GaN (wurtzite), La content 8.33% of cation sites, (0001) film, biaxial strain ε = +2%, one Ga44La4N48 quasirandom cell, no domain walls
functional: r2SCAN
remark: not checked against measurements
piezoelectric constant e33: 1.10 C m⁻²
piezoelectric constant e31: -0.25 C m⁻²
piezoelectric constant e15: -0.22 C m⁻²
thin-film piezoelectric stress constant e31,f (clamped): -0.58 C m⁻²

the gas-phase dissociative ionization e⁻ + GaCl2(NH3) → GaCl(NH3) + Cl⁺ + 2 e⁻
functional: r2SCAN-D4//ωB97X-D3(BJ)
remark: not checked against measurements
0 K thermochemical threshold energy: 15.81 eV

amorphous In-Ga-Zn oxide (In:Ga:Zn = 10:1:1), O atom (bonded to 2 In and 1 Ga; 2.96 Å from the defect) at an O vacancy holding one H (charge +1; as H on metal; the missing O was bonded to 2 In and 1 Ga; nearest metals Ga at 2.0 Å, In at 2.4 Å, In at 2.7 Å, In at 3.1 Å and In at 3.3 Å)
functional: LAK on r2SCAN geometries
remark: such values missed their lab check; a learned potential made the glass
¹⁷O quadrupole coupling constant (C_Q): 4.50 MHz

electron-impact ion-pair formation from gas-phase AcOH yielding HOCO⁺ and CH3⁻, parent molecule: acetic acid
functional: r2SCAN-D4//ωB97X-D3(BJ)
remark: not checked against measurements
0 K thermochemical threshold energy: 12.02 eV

fluorinated bixbyite Y2O3(111), with 3.1 bridging F per nm², surface O atom (bonded to 3 Y; 0.5 Å below the surface's top heavy atom; one of 9 alike)
functional: r2SCAN ΔSCF on r2SCAN+rVV10 geometries
remark: its lab check passed, but had no case like this
oxygen 1s ionisation energy referred to the vacuum level and calibrated against one measured line: 533.51 eV
O 1s core-level shift with respect to the substrate line: -0.46 eV
O 1s initial-state shift vs. the substrate line: -0.54 eV
final-state contribution to the O 1s core-level shift relative to the substrate peak: 0.08 eV

threefold-coordinated As with a dangling bond (bonded to one Al, one Ga and one In) near the interface of Al2O3 on As-terminated (001) In0.5Ga0.5As, 1.1 Å into the In0.5Ga0.5As from interface 1, the upper As-terminated (001) face of In0.5Ga0.5As against Al2O3, total charge +1, reaction: As-H + H on an anion → bare As + H2
functional: HISS
remark: one path at one site in one model; the bonds that change differ from those named; not checked against measurements
energy of the initial configuration referenced to the lone neutral dangling bond, a free H2 molecule and a hole at the In0.5Ga0.5As VBM: -0.73 eV
transition state energy (ETS) with respect to the isolated neutral DB, gaseous H2 and a hole at the In0.5Ga0.5As valence band edge: 0.52 eV
E_final − [E(isolated DB⁰) + E(H2, gas) + E(h⁺ at In0.5Ga0.5As VBM)]: -0.43 eV

the gas-phase dissociative ionization e⁻ + RuF2(NH2) → RuF(NH2)⁺ + F + 2 e⁻
functional: r2SCAN-D4//ωB97X-D3(BJ)
remark: not checked against measurements; a ground state's spin is unsure
0 K thermochemical threshold energy: 12.58 eV

β-Si3N4(0001) with 6.0 NH2 and 6.0 NH per nm², reaction N-SiH2Cl* + N2H4 → N-SiH2(NHNH2)* + HCl (co-reactant's ligand exchange; following N-H* + SiH2Cl2 → N-SiH2Cl* + HCl; the grafted Si is bonded to one NH of the surface), 1.50 nm² cell
functional: RPBE//r2SCAN+rVV10
remark: not checked against measurements
precursor-state adsorption energy before reaction (negative = bound): 0.16 eV